Computed values

## H-terminated Si(100)-(2×1) (initially one H per dimer atom) with 6.8 H atoms per nm² replaced by F, recoil ejection of SiF from the surface, recoil group: whole SiF, direction: outward normal, Si-Si bonds to surface: 3, depth of group's Si below highest atom: 1.51 Å, cell: 1.18 nm², temperature: 0 K
r²SCAN results
remark: on a coarse k-mesh that may miss the band edges
theoretical band gap of the slab (before the kick): 1.44 eV